With r2SCAN, we obtain for Zn₄AuLa₂Si₃ [P4̄m2] a ρλ along the worst axis of 125 ×10⁻¹⁶ Ω m².
Calculations on Gd₂SrF₈ [C2/m] with r2SCAN yield an energy offset of the next same-spin conduction band of 0.00 eV, a valence-band hole effective mass of 5.9 m_e, a hole DOS effective mass of 6.6 m_e, an effective density of states for holes at T = 300 K of 4.3e+20 cm^-3 and a valence-band separation E_v1 − E_v2 within the VBM spin channel of 0.09 eV.
With r2SCAN, we obtain for ZnPdIrTi [I4̄m2] a C11 of 276 GPa, a C12 of 165 GPa, a C13 of 181 GPa, a C33 of 272 GPa, a C44 of 109 GPa and a C66 of 131 GPa.
Calculations on NpScLi₂Te₄ [P2/m] with r2SCAN+rVV10 yield a Bader volume averaged over Li sites of 4.2 Å³, a Bader volume averaged over Sc sites of 12.2 Å³, a Bader volume averaged over Np sites of 23.0 Å³ and a Bader volume averaged over Te sites of 44.8 Å³.
Calculations on ZrSeS [P2₁/m] with r2SCAN+rVV10 yield an electric field gradient V_zz at Zr of -1.28 ×10²¹ V/m², an EFG asymmetry parameter η at the Zr site of 0.18, a Zr quadrupolar coupling magnitude of 5.47 MHz, a maximum zirconium nuclear quadrupole resonance (NQR) frequency of 1.63 MHz, an electric field gradient V_zz at Se of 1.19 ×10²¹ V/m² and an EFG asymmetry parameter η at the Se site of 0.24.
Calculations on Pd₃Co₄ [I4/mmm] with r2SCAN yield an average interband ε₂ between 800 and 2500 nm of 54.
Calculations on AuYOTe [Cmme] with r2SCAN yield a C44 of 20.7 GPa, a C55 of 39.6 GPa and a C66 of 43.8 GPa.
With r2SCAN, we obtain for Ga₈Au₂Rh [C2/m] a DOS at the Fermi level (SOC included) of 0.32 per eV per atom.
Calculations on Pt₂Ni₂Co₃ [C2/m] with r2SCAN yield a C44 of 140 GPa, a C55 of 86.0 GPa, a C66 of 127 GPa, a C15 of -35.7 GPa, a C25 of -3.2 GPa and a C35 of 11.8 GPa.
With r2SCAN+rVV10, we obtain for CeLi₂Cs₂Se₄ [C2/m] an energy separation between the two highest valence bands of 0.27 eV.
With r2SCAN, we obtain for Rb₂HgHF₆ [C2/m] an energy above hull (E_hull) of 26 meV atom⁻¹, a crystal binding energy relative to isolated atoms of 3.05 eV per atom, a mass per unit volume of 4.93 g/cm³ and a formation energy E_f calculated with spin–orbit coupling (SOC) of -2.098 eV per atom.
Calculations on C11H14N4 [P-1] with r2SCAN+rVV10 yield an electron band mass of 18.00 m_e.
With r2SCAN, we obtain for ZnFe₂Cr [Cmmm] a C_abs/V of a small sphere in water (400–700 nm) of 12 μm²/μm³ and a C_abs/V of a small sphere in water (700–1350 nm) of 4.8 μm²/μm³.
Calculations on Mn₃NbTi₂ [P4/mmm] with r2SCAN yield a magnetic moment per atom of 0.32 μB per atom.
With r2SCAN, we obtain for Cu₂Sm₃NdO₈ [P4mm] a net non-4f magnetic moment of 0.00 μB per formula unit.
Calculations on CrVTi [Imma] with r2SCAN yield a bulk modulus B_0 of 182 GPa.
Calculations on Hf2Co3Ru [P63/mmc] with r2SCAN yield a magnetic moment per atom of 0.00 μB per atom.
Calculations on In₃AuBa₃ [C2/m] with r2SCAN yield a g(E_F) of 0.65 per eV per atom.
With r2SCAN+rVV10 shifted to the HSE06 gap, we obtain for TlCdRhCl6 [P312] a photon energy hν at the 1 per micron onset of direct absorption of 3.25 eV, a calculated energy difference ΔE (absorption onset minus band gap) of 0.28 eV, a photon energy hν at the 10 per micron onset of direct absorption of 3.30 eV, a direct absorption coefficient at 589 nm of 0.00 per μm and an ideal solar cell efficiency for a 0.5 μm thick absorber with direct absorption only of 2.3 %.
With r2SCAN+rVV10, we obtain for the 121Sb Mössbauer parameters of Pu₂SbTe [P4/mmm] a Sb Mössbauer isomer shift with respect to InSb of 1.27 mm/s, an e²qQ for Sb of -0.53 mm/s, an electric field gradient V_zz at Sb of 1.21 ×10²¹ V/m² and an EFG asymmetry parameter η at the Sb site of 0.00.
Calculations on Cu5Al6 [Immm] with r2SCAN yield a formation energy from the elements of -0.18 eV per atom.
With r2SCAN+rVV10, we obtain for Hg2CrTa2Se6 [C2/m] a number of electrons in occupied 5d states per Hg atom of 10, a band center ε_5d − E_F of occupied Hg states of -5.85 eV, a number of electrons in occupied 3d states per Cr atom of 4.9, a band center ε_3d − E_F of occupied Cr states of -2.80 eV, a number of electrons in occupied 5d states per Ta atom of 3.7 and a number of electrons in occupied 4p states per Se atom of 4.4.
Calculations on PtSbS₄ [C2/m] with r2SCAN+rVV10 yield a d_NN(Pt–S) of 2.39 Å and a d_NN(Sb–S) of 2.62 Å.
Calculations on IrY₂ [Pnma] with r2SCAN yield a calculated band gap of 0.00 eV.